formula  space group  case  method  remark  result
unsupported slab model of β-Ga₂O₃(010) built from 10 cation layers of the C2/m crystal  -  top and bottom surfaces each with 3 O swapped for as many NH per 69 Å², Miller indices of the 12.2 × 3.0 × 5.8 Å cell  r2SCAN+rVV10  not checked against measurements  effective coordination number in cation layer 1 (counted from the surface, mean of both faces) 3.7; effective coordination number in cation layer 2 (counted from the surface, mean of both faces) 4.4; effective coordination number in cation layer 3 (counted from the surface, mean of both faces) 4.9; effective coordination number in cation layer 4 (counted from the surface, mean of both faces) 4.9; effective coordination number in cation layer 5 (counted from the surface, mean of both faces) 4.9
amorphous GeO₂ with one added K atom  -  q = +1 e, Fermi level in mid-gap, arithmetic mean over the global-minimum sites of the cells  r2SCAN  not checked against measurements; a learned potential made the glass  solution energy (against bulk K) -3.96 eV; solution energy (against a free K atom) -4.80 eV
alpha-quartz silica  P3₂21, trigonal  interstitial N atom (Nᵢ), charge +1, C1 symmetry, local vibrational mode: the only one, mainly a stretch of O-N  HSE06 at r2SCAN's lattice  its lab check passed, but had no case like this  harmonic wavenumber 1742 cm-1
monoclinic (P21/c) ZrO2 with Sr on 3.12% of the cation sites and W on 3.12% of the cation sites  -  stress-free, one quasi-random Zr30SrWO64 cell  r2SCAN+rVV10  -  mean Bader charge of Sr 1.58 e; mean Bader charge of Zr 2.68 e; mean Bader charge of W 3.13 e; mean Bader charge of O -1.33 e
ferroelectric orthorhombic hafnia  -  Mo hopping between interstitial positions, path: the lowest for long-range travel along one line, charge +2  PBEsol  a change of spin could lower the barrier; not checked against measurements  migration barrier 2.89 eV
titanium  P6₃/mmc, hexagonal  (0001) I2 intrinsic stacking fault, normal strain of +3% across the plane (positive = tensile), σ⊥ held at the resulting value and its work included  RPBE on r2SCAN geometries  not checked against measurements  fault energy 255 mJ/m²
gas-phase reaction InMe2(NMe2) → InMe2 + NMe2  -  -  ωB97M(2)//PBE0-D3(BJ)  not checked against measurements  bond dissociation enthalpy at 298 K 273.2 kJ/mol
α-TeO2  P41212  interstitial H  r2SCAN  -  distance from the H atom to its nearest neighbour, O (charge +1) 0.97 Å; distance from the H atom to its nearest neighbour, O (charge -1) 1.01 Å
the Σ33 (441)[1-10] symmetric tilt grain boundary in CsCl-type RuAl  -  -  PBEsol + Landauer transport  the same calculation in r2SCAN missed its lab check on pure metals' clean boundaries  specific resistance 0.776 fΩ m²; mean electron reflection probability 51.5 %; Landauer conductance per area 0.6644 ×10¹⁵ S/m²
Ru(0001)-(2×2) with 0.25 ML of O in hcp sites  -  C atom (in C2H5Zn; bonded to 3 H and C) of the adsorbed product of the step ZnEt2 → ZnEt* + Et*, surface concentration Γ = 0.99 nm⁻²  r2SCAN ΔSCF on r2SCAN+rVV10 geometries  not checked against measurements; the product may have lower forms  initial-state part of the C 1s shift (relative to C bonded to 3 H and C in gaseous ZnEt2, after adding the adsorbate-free surface's work function) 0.69 eV
amorphous Si₃N₄ film surface with NH₂ and NH site densities of 4.3 and 4.3 nm⁻², respectively  -  MoO2Cl2 adsorbed on a full inhibitor layer of CF3COOH (bound by CF3COOH + NH2* → C2O2F3* + NH3; 3.4 per nm²), A = 1.16 nm² per cell  ωB97M-V//r2SCAN+rVV10  not checked against measurements; one patch of a glass that a learned potential made; the slab has a lower form  molecular adsorption energy (negative if bound) -0.82 eV
YAG (Y3Al5O12)  Ia-3d  interstitial C  DD-RSH-CAM  a lower state may be missing; this method missed its lab check  highest stable charge 4 e; lowest stable charge -2 e
gaseous CuCp(py)  -  name: (cyclopentadienyl)(pyridine)copper  ωB97M-V//ωB97X-D3(BJ)  not checked against measurements  vertical electron affinity 0.13 eV; adiabatic electron affinity 0.51 eV; anion vertical detachment energy 0.75 eV
noncentrosymmetric orthorhombic Pca2₁ polymorph of Hf₀.₇₅Zr₀.₂₅O₂  -  fully relaxed Hf₂₄Zr₈O₆₄ supercell, one special quasi-random structure  r2SCAN+rVV10  -  volume per cation site 33.30 Å³; mean polar displacement of the anions from their fluorite sites 0.288 Å
aqueous-phase deprotonation step [MoO₂F₂(H₂O)₂] → [MoO₂F₂(OH)]⁻ + H₂O + H⁺  -  -  DLPNO-CCSD(T)/CBS//B3LYP-D4 plus ωB97M-V/SMD solvation with no outer waters and a literature proton hydration energy  the same calculation in ωB97M-V/SMD missed its lab check; the method's mean absolute error on like measurements is 4.4 log units  pKa at 25 °C 3.9
La-substituted wurtzite Ga₀.₇₅Sc₀.₂₅N (12.5% cation-site substitution)  -  fully relaxed Ga₃₀Sc₁₂La₆N₄₈ supercell, one special quasi-random structure  HSE06 on r2SCAN+rVV10 geometries  this method missed its lab check  calculated band gap (counting any defect levels) 2.92 eV
gas-phase reaction Zn(N(CH3)2)(C2H5) → Zn(C2H5) + N(CH3)2  -  -  ωB97M(2)//PBE0-D3(BJ)  not checked against measurements  reaction enthalpy at 298 K 295.6 kJ/mol
substitutional zirconium at the Hf site in the 180° polarization domain wall lying on (100) in Pca2_1 HfO₂  -  wall without tetragonal-mode reversal or polar-layer shift, one q = 0 defect per 51 Å² of wall, located at (0.5, 0, 0.5) in the non-polar parent cell  HSE06 on r2SCAN+rVV10 geometries  not checked against measurements  size of its energy difference between the two domains 0.000 eV
HfCo2Si2  I4/mmm  r2SCAN structure  r2SCAN + Boltzmann transport with a constant mean free path  not checked against measurements  transverse orbital magnetoresistance Δρ/ρ (averaged over three axes, with field times mean free path at 100 T nm) 0.83 %; transverse orbital magnetoresistance Δρ/ρ (averaged over three axes, with field times mean free path at 1000 T nm) 30 %; longitudinal orbital magnetoresistance Δρ/ρ (averaged over three axes, with field times mean free path at 100 T nm) 0.35 %; longitudinal orbital magnetoresistance Δρ/ρ (averaged over three axes, with field times mean free path at 1000 T nm) 8.8 %
N in-diffusion saddle point at the (110)-oriented W surface  -  3 N adatoms per cell (5.3 per nm²), the least tightly bound one between its lowest-energy adsorbed and absorbed (up to 2.15 Å deep) states, the rest staying on the surface  rev-vdW-DF2  -  vibrational frequency of N in the fixed host (lower of two modes across the path) 522 cm⁻¹; vibrational frequency of N in the fixed host (higher of two modes across the path) 763 cm⁻¹
gaseous RhF(CO)2⁺  -  doublet, cation of: dicarbonylfluororhodium  ωB97X-D3(BJ)  -  zero-point energy 0.506 eV; lowest harmonic wavenumber 93 cm-1; highest harmonic wavenumber 2335 cm-1
iridium monosilicide  Pnma, orthorhombic  (102) facet, outer planes as cut: Ir/Si/Ir/Si at depths of 0.0/0.6/0.9/1.0 Å, axes: 5.6 × 3.3 × 6.3 Å  rev-vdW-DF2  not checked against measurements  surface energy 2.42 J/m²
amorphous ZrSiO4  -  one He atom, at one cell's lowest site, centred 2.56 Å from the nearest atom of the undisturbed glass, closest contact He to O 2.63 Å  r2SCAN+rVV10  not checked against measurements; a learned potential made the glass  solution energy (from the free gas, negative if bound) 0.00 eV; zero-point correction to the solution energy 0.03 eV
cyclo[CCCHCHCHCH] adsorbed on Mo(321)  -  -  rev-vdW-DF2  -  net Bader charge on the adsorbate -1.57 e; work function change on adsorption (one adsorbate per 1.11 nm²) -0.40 eV; highest harmonic wavenumber of the adsorbate 3068 cm-1